Simulation summary

Calculations on Zr2PbGeS6Se2 (space group Cm, no. 8) (at 6 GPa) with PET-OMat-S+D3(BJ) (machine-learned potential) yield a lowest zone-center optical phonon frequency (negative if imaginary) of 47.32 cm^-1.
Calculations on BaSrPdO2Se (space group I4/mmm) with vdW-DF3-opt1 yield a volume of 19.8 Å³/atom.